DFT results

MACE-MPA-0 (machine-learned potential) predicts that a (11-20)-oriented surface of Nb3VGa2C2 in P3m1 (4.6 Å thick) has a γ_surf of 2.3 J m⁻².

r2SCAN predicts that a (001)-oriented surface of BaPd4Ge4 in I4/m (4.8 Å thick) has a γ_surf of 0.7 J m⁻².

HSE06 gives a (100)-oriented surface of ordered SrS0.2Se0.8 in I4/mmm (4.4 Å thick) a γ_surf of 0.6 J m⁻².

HSE06 predicts that a (001)-oriented surface of Cs2MoO2S2 in C2/c (13.1 Å thick) has a γ_surf of 0.1 J m⁻².

LDA predicts that the (110) surface of HfPtCuIn in F-43m (4.6 Å film) (remark: doubtful: it includes the strain energy of another functional's geometry) has a γ_surf of 1.9 J m⁻².

r2SCAN predicts that the (001) surface of RhSb2 in P21/c (6.0 Å film) has a γ_surf of 0.7 J m⁻².

PBEsol predicts that a (010)-oriented surface of distrontium cerate in Pbam (5.1 Å thick) has a γ_surf of 0.9 J m⁻².

PBEsol predicts that a (110)-oriented surface of AuO in I41/a (12.0 Å thick) has a γ_surf of 0.6 J m⁻².

r2SCAN gives a (010)-oriented surface of TaNi4Ga in C2/m (11.7 Å thick) a γ_surf of 2.6 J m⁻².

HISS gives a (100)-oriented surface of Ca2AlF8 in C2/m (4.4 Å thick) (remark: doubtful: it includes the strain energy of another functional's geometry) a γ_surf of 0.6 J m⁻².

SOGGA gives a (001)-oriented surface of Ir2RhAl8 in Immm (5.7 Å thick) (remark: doubtful: it includes the strain energy of another functional's geometry) a γ_surf of 2.0 J m⁻².

vdW-DF2 gives the (101) surface of Sr3Ga2O6 in I4/mmm (7.6 Å film) (remark: doubtful: it includes the strain energy of another functional's geometry) a γ_surf of 0.8 J m⁻².

MACE-MPA-0 (machine-learned potential) predicts that a (001)-oriented surface of Nb10Mo in C2/m (12.3 Å thick) has a γ_surf of 2.5 J m⁻².

r2SCAN predicts that the (100) surface of LaGa3Al in I4mm (11.2 Å film) has a γ_surf of 0.7 J m⁻².

HSE06 predicts that a (110)-oriented surface of RbHgF2Br in P21/m (7.8 Å thick) (remark: doubtful: it includes the strain energy of another functional's geometry) has a γ_surf of 0.1 J m⁻².

r2SCAN predicts that a (001)-oriented surface of barium titanate in C2/c (8.9 Å thick) has a γ_surf of 0.7 J m⁻².